formula; case; functional; remark; result
amorphous 1:1:2 indium-gallium-zinc oxide; O atom (bonded to 3 In and 1 Zn at 1.91 to 2.25 Å), pristine, quenched model 5; r²SCAN; "such values missed their lab check; a learned potential made the glass"; "C_Q(¹⁷O) -0.81 MHz; electric-field-gradient (EFG) asymmetry η 0.54"
low-density amorphous structure of InGaZnO4 at 4.75 grams per cubic centimetre; O atom (bonded to 2 Ga and 1 Zn at 1.82 to 2.10 Å), pristine, quenched model 4; HSE06 on r²SCAN geometries; "such values missed their lab check; a learned potential made the glass"; C_Q(¹⁷O) 5.60 MHz
amorphous 2:2:1 indium-gallium-zinc oxide; "In atom (bonded to 6 O; 2.53 Å from the defect) at interstitial H (charge -1; as a hydroxyl; nearest metals Ga at 2.3 Å, In at 2.5 Å, In at 2.7 Å, In at 2.9 Å and Zn at 3.2 Å)"; HSE06 on r²SCAN geometries; "such values missed their lab check, which had only other elements; a learned potential made the glass; metals trap two of the electrons, and in HSE06 such forms are almost never as stable as charge +1"; ¹¹⁵In quadrupolar coupling constant C_Q -268 MHz
Si0.5Ge0.5(100)-2×1 surface with one hydrogen atom bonded to each end of every dimer; reaction Si-H* + Si2H6 → Si-SiH2(SiH3)* + H2, slab cell with a surface area of 1.22 nm²; optB88-vdW//r²SCAN+rVV10; "not checked against measurements; one random arrangement of the alloy; other bonds change too"; "ΔE_r for forming the adsorbed products from the non-interacting reactants -0.46 eV; reaction energy to the fully separated products, referenced to the separated reactants -0.43 eV; energy of desorption of the volatile product 0.04 eV"
Si; Sn interstitial migration, path: the lowest for long-range travel, charge +2; HSE06; -; migration barrier E_m 1.21 eV
GaP; H_i center, charge 0, spin 1/2, about C3v symmetry, nucleus: P with 1 H at 1.50 Å and 4 Ga at 2.38 to 2.63 Å, 2.63 Å from the atom with the most spin; PBEsol on HSE06 geometries; "this charge is never the stable one; the isotropic part lacks core polarization; in a test radical the isotropic part was over 25% off the all-electron value"; "isotropic component of the phosphorus-31 hyperfine tensor 172 MHz; anisotropic part of the ³¹P hyperfine tensor, (A∥ − a_iso)/2 -6.65 MHz"
Ti-site Ga in amorphous Ti42C17N41; sample mean, one value per site; RPBE on r²SCAN geometries; "not checked against measurements; a learned potential made the glass"; energy of substitution with Ga and Ti chemical potentials taken from the bulk elements 3.62 eV
MeCHO adsorbed on Ru(0001), with a full layer of H in fcc hollows; coverage 0.99 per nm², reacted: C2H5O (with H from the surface, on Ru); vdW-DF2; "not checked against measurements; other products may be lower"; reactive adsorption energy E_ads vs. gas-phase adsorbate (more negative = stronger binding) -0.80 eV